Formula  Case  Theory  Remark  Infrared intensity (per cell, field normal to the surface) [km/mol]
amorphous SiO₂ with a surface OH density of 4.1 nm⁻²  band of the rock of CH3 bonded to N (mixed with the antisymmetric N-C stretch of CH3 bonded to N; the 4th highest in wavenumber of 4 such; 4 modes per cell) at the reacting site after the step O-H* + SiMe2(NMe2)2 → O-SiMe(NMe2)2* + CH4, 1.5 nm² surface cell  rev-vdW-DF2  not checked against measurements; one small patch, and a learned potential made the glass; the product may have lower forms  5.0